With RPBE, we obtain for bulk diffusion of Ag in Rh (remark: the same calculation in r2SCAN missed its lab check) an energy barrier for migration of the pair formed by Ag on a Rh site and a Rh vacancy of 1.70 eV.